{"formula": "monoclinic HfO2", "case": "nearest-neighbor Mg_{Hf}–W_{Hf} pair, +1 charge state, S = 1/2, symmetry close to C1", "xc": "DD-PBE0 on HSE06 geometries", "remark": "this charge is never the stable one", "net spin on all the Hf atoms [electrons]": -0.02, "net spin on all the Mg atoms [electrons]": 0.00, "net spin on all the O atoms [electrons]": 1.03, "net spin on all the W atoms [electrons]": 0.00}